Simulation summary

Q: What does HSEsol give for ZrTiLiIn (space group #99)?
A: The electronic density of states near the Fermi level (within about 0.2 eV) is 0.342 states/eV per atom.

Q: What does optPBE-vdW give for CuGeTe (space group #31)?
A: The electronic density of states near the Fermi level (within about 0.2 eV) is 0.506 states/eV per atom.

Task: estimate the DFT-r2SCAN result for ZrInSi₂ (space group #123) (same cell size and shape as ZrInAl₂).
Answer: electronic density of states near the Fermi level (within about 0.2 eV) 0.486 states/eV per atom, directionally averaged bare plasma frequency 7.275 eV, bare in-plane plasma frequency ωp,ab 7.505 eV, c-axis Drude plasma frequency 6.793 eV, ρ0λ averaged over transport directions 8.880 10⁻¹⁶ Ω m² and ab-plane ρ × λ 8.401 10⁻¹⁶ Ω m²

Task: estimate the DFT-PBEsol result for In₃S₂ (space group #166).
Answer: electronic density of states near the Fermi level (within about 0.2 eV) 0.203 states/eV per atom

Q: What does DFT-PBEsol give for La₄Lu (space group #166) (under 2 GPa pressure)?
A: The electronic density of states near the Fermi level (within about 0.2 eV) is 1.659 states/eV per atom.

Q: What does rVV10 give for Pb2TiS3Se3 (space group P3m1)?
A: The electronic density of states near the Fermi level (within about 0.2 eV) is 0.447 states/eV per atom.

Q: What does vdW-DF-C09 give for MoCu (space group Amm2) (on the lattice of MoAg)?
A: The electronic density of states near the Fermi level (within about 0.2 eV) is 0.755 states/eV per atom.

Task: estimate the DFT (LDA) result for KBaSc₂O₆ (space group #123).
Answer: electronic density of states near the Fermi level (within about 0.2 eV) 1.293 states/eV per atom

Task: estimate the TPSS result for Hf₂ZrN₂ (space group #160).
Answer: electronic density of states near the Fermi level (within about 0.2 eV) 0.694 states/eV per atom

Q: What does MGGAC give for CaLaAg2As2 (space group P-3m1) (on the lattice of CaLaPd2As2)?
A: The electronic density of states near the Fermi level (within about 0.2 eV) is 0.315 states/eV per atom.

Q: What does revTPSS give for Hf₂NiAu (space group #99) (same cell size and shape as Ti₂NiAu)?
A: The electronic density of states near the Fermi level (within about 0.2 eV) is 0.524 states/eV per atom and the average Fermi velocity is 4.377 10⁵ m/s.

Task: estimate the DFT-PBEsol result for Y₂TiIn₂ (space group #71) (remark: doubtful: two programs disagree under PBEsol).
Answer: electronic density of states near the Fermi level (within about 0.2 eV) 0.933 states/eV per atom and max. atomic spin moment ms 0.944 μ_B

Task: estimate the DFT (LDA) result for Y₃AuAg₂ (space group #164).
Answer: electronic density of states near the Fermi level (within about 0.2 eV) 0.680 states/eV per atom

Task: estimate the DFT-HSE06 result for Fe₃Al₂Pb (space group #187).
Answer: electronic density of states near the Fermi level (within about 0.2 eV) 0.269 states/eV per atom, spin polarization near EF -17.66 % and max. atomic spin moment ms 2.815 μ_B

Q: What does DFT (LDA) give for MnGa (space group #198)?
A: The electronic density of states near the Fermi level (within about 0.2 eV) is 0.877 states/eV per atom, the spin polarization near EF is -51.42 % and the max. atomic spin moment ms is 3.109 μ_B.

Task: estimate the PBEsol+SOC result for La2PtPdP2 (space group P-6m2).
Answer: electronic density of states near the Fermi level (within about 0.2 eV) 0.367 states/eV per atom

Task: estimate the TM result for L11 CuNi.
Answer: electronic density of states near the Fermi level (within about 0.2 eV) 0.892 states/eV per atom, average Fermi velocity 3.384 10⁵ m/s and max. atomic spin moment ms 0.061 μ_B

Q: What does v2-sregTM give for WMo₂Cr (space group #123)?
A: The electronic density of states near the Fermi level (within about 0.2 eV) is 0.571 states/eV per atom and the average Fermi velocity is 4.472 10⁵ m/s.

Task: estimate the MS0 result for Ca₂AgGa (space group #123).
Answer: electronic density of states near the Fermi level (within about 0.2 eV) 0.613 states/eV per atom

Q: What does DFT-PBEsol give for CdLa₃O (space group #221) (-1% [110] uniaxial strain) (remark: doubtful)?
A: The electronic density of states near the Fermi level (within about 0.2 eV) is 0.662 states/eV per atom.

Task: estimate the DFT-r2SCAN result for HfSi2 (space group P6422) (on the lattice of TaSi2).
Answer: electronic density of states near the Fermi level (within about 0.2 eV) 0.311 states/eV per atom

Q: What does DFT-PBEsol give for LuAgSn (space group #186)?
A: The electronic density of states near the Fermi level (within about 0.2 eV) is 0.169 states/eV per atom, the directionally averaged bare plasma frequency is 2.458 eV, the bare in-plane plasma frequency ωp,ab is 2.768 eV, the ρ0λ averaged over transport directions is 50.08 10⁻¹⁶ Ω m², the ab-plane ρ × λ is 40.52 10⁻¹⁶ Ω m² and the ρ0 × λ (∥ c) is 94.79 10⁻¹⁶ Ω m².

Q: What does PBEsol+D3(BJ) give for Au₃CuAg₂ (space group #12) (ε = +3% along [010], all other strain components zero)?
A: The electronic density of states near the Fermi level (within about 0.2 eV) is 0.283 states/eV per atom.

Q: What does DFT-PBEsol give for AgCoPd₂As₂ (space group #115) (same cell size and shape as RhCoPd₂As₂)?
A: The electronic density of states near the Fermi level (within about 0.2 eV) is 0.709 states/eV per atom, the spin polarization near EF is 9.49 % and the max. atomic spin moment ms is 0.666 μ_B.